Simulation summary

crystal	case	theory	remark	result
pristine Cu(111)	ordered monolayer of the thiol C18H38S (R-SH → RS* + ½ H2, R = octadecyl), molecular coverage 5.21 nm⁻², 2 per periodic cell	rev-vdW-DF2	not checked against measurements; without the metal adatoms that real thiolates bind	reaction energy per molecule relative to the uncoated surface and gas-phase molecules (negative = favorable) -2.57 eV; SAM formation energy per area vs the unfunctionalized surface and gas-phase precursor (favorable when negative) -13.4 eV/nm²
bare m-HfO2(-111) surface	ordered monolayer of the phosphonic acid C18H39O3P (R-PO(OH)2 → RPO3H* + H*, R = octadecyl, H* on a surface anion), molecular coverage 4.58 nm⁻², 2 per periodic cell	BEEF-vdW on rev-vdW-DF2 geometries	not checked against measurements; a proton has passed between the heads, so the equation gives their average form	reaction energy per molecule relative to the uncoated surface and gas-phase molecules (negative = favorable) -2.86 eV
clean α-Al2O3(0001) surface	ordered monolayer of the carboxylic acid C19H38O2 (R-COOH → RCOO* + H*, R = octadecyl, H* on a surface anion), molecular coverage 3.41 nm⁻², 2 per periodic cell	optB88-vdW on rev-vdW-DF2 geometries	not checked against measurements	reaction energy per molecule relative to the uncoated surface and gas-phase molecules (negative = favorable) -4.51 eV
bare Mo(110)	ordered monolayer of the alkyne C20H38 (R-C≡CH → RCC* + ½ H2, R = octadecyl), 3.58 molecules per nm², 1 per cell	rev-vdW-DF2	not checked against measurements	reaction energy per molecule relative to the uncoated surface and gas-phase molecules (negative = favorable) -4.91 eV; SAM formation energy per area vs the unfunctionalized surface and gas-phase precursor (favorable when negative) -17.6 eV/nm²; substrate workfunction (WF) before SAM deposition 4.82 eV